DFT results

When the Mg-Ca-Pt compound MgCa2Pt2 [Immm] is calculated with DFT (r2SCAN), the electrical resistivity at 300 K is 9.5 μΩ cm.

When CsIF6 [R-3] ((10-10) plane strained biaxially by +1%) is calculated with DFT (PBEsol), the static dielectric constant κ is 8.3.

When the Co-Zn-Sn compound Co2ZnSn [Fm-3m] ((110) plane strained biaxially by +0.8%) is calculated with optB88-vdW, the electronic density of states near the Fermi level (within about 0.2 eV) is 0.677 states/eV per atom, the average band velocity magnitude at E_F is 3.018 10⁵ m/s, the spin polarization around the Fermi energy is 34.65 % and the maximum local spin moment is 0.234 μB.

When Na3SeO4H [P-43m] is calculated with r2SCAN+D4, the atomic volume is 14.1 Å³ per atom.

When MgP2O6 [P-31m] is calculated with DFT (r2SCAN), the formation enthalpy is -2.44 eV per atom.

Measurements on unstrained LiNbO3 (trigonal, R3c) find a band gap of 4.2 eV (single crystal). We ran hybrid DFT (HSE06) on ilmenite-type LiNbO3 [R-3] (-0.5% biaxial strain in the (0001) plane) and found that its calculated band gap E_g is 5.51 eV.

We ran PET-OMat-S+D3(BJ) (machine-learned potential) on the silver scandium aluminum oxide Ag2ScAlO4 [P-6m2] (m/n superlattice, m = 2, n = 2) and found that its mean κ_lat (T = 300 K) is 17.56 W/mK, its κ_ph(300 K) perpendicular to the c axis is 16.85 W/mK, its lattice thermal conductivity in the c direction at 300 K is 18.97 W/mK and its κ_l,avg (300 K, no isotope scattering) is 17.68 W/mK.

We ran hybrid DFT (HSE06) on the Pd-Sn compound Pd5Sn [C2/m] ((010) plane strained biaxially by +1.5%) and found that its electronic density of states near the Fermi level (within about 0.2 eV) is 0.375 states/eV per atom, its strain energy is 2.677 meV per atom and its mean biaxial stress (tension positive) is 1.643 GPa.

When Ga4NAs2Bi [I-42m] is calculated with PET-OMat-S (machine-learned potential), the formation enthalpy is -0.14 eV per atom.

When La6Sn2ON [Fm-3m] is calculated with WC, the atomic volume is 25.4 Å³ per atom.

When the bismuth thallium fluoride BiTlF6 [R-3] is calculated with hybrid DFT (HSE06), the calculated minimum direct band gap is 4.353 eV.

We ran hybrid DFT (HSE06) on Ag2HgGeS4 [I-4] and found that its formation enthalpy is -0.32 eV per atom.

We ran MACE-MPA-0 (machine-learned potential) on the scandium gallium aluminum nitride ScGa2AlN4 [P-4m2] (-3% equibiaxial strain in (110), other strain components zero) and found that its strain energy is 24.23 meV per atom and its mean biaxial stress (tension positive) is -11.64 GPa.

When the nickel germanide Ni5Ge [P-1] is calculated with hybrid DFT (HSE06), the magnetization M is 0.56 μ_B/atom.

We ran DFT (PBEsol) on the La-Ca-Cu-Ga compound LaCaCu2Ga2 [P-3m1] and found that its lowest optical-branch frequency at the BZ center (negative for an imaginary mode) is 82.81 cm^-1.

We ran DFT (PBEsol) on Ta4GaC2As [P-6m2] (remark: without LO-TO splitting) and found that its ω_max(Γ) is 665 cm^-1.

We ran PET-OMAD-S (machine-learned potential) on the W-Pt compound WPt3 [P4/mmm] and found that its atomic volume is 15.1 Å³ per atom.

When the calcium yttrium scandium telluride Ca4YScTe6 [C2/m] is calculated with BEEF-vdW, the calculated band gap E_g is 0.00 eV.

We ran HISS on the barium scandium oxide BaSc2O2 [I4/mmm] and found that its electronic density of states near the Fermi level (within about 0.2 eV) is 0.221 states/eV per atom, its G_H is 26.91 GPa, its Hill Young's modulus E_H is 67.10 GPa, its C11 is 104.5 GPa, its C12 is 18.41 GPa and its C13 is 24.14 GPa.

We ran hybrid DFT (HSE06) on Ag2CdGeS3Se [Cm] and found that its lowest optical-branch frequency at the BZ center (negative for an imaginary mode) is 39.08 cm^-1.

We ran DFT (PBEsol) on TiTa4 [R-3m] (-1.2% biaxial strain in the (0001) plane) and found that its atomic volume is 17.2 Å³ per atom.

We ran HISS on the Cr-Ir compound Cr2Ir [Cmcm] ([100]–[010] shear strain: +2.25%) and found that its calculated band gap E_g is 0.00 eV.

We ran DFT (r2SCAN) on the cobalt manganese antimonide Co2MnSb [Fm-3m] (lattice fixed to that of Co2MnGa) and found that its lowest optical-branch frequency at the BZ center (negative for an imaginary mode) is 264.7 cm^-1.

We ran hybrid DFT (HSE06) on BiO2 [C2/c] (remark: doubtful: this method may have relaxed the cell to another structure than the given one; without LO-TO splitting) and found that its ω_max(Γ) is 702 cm^-1.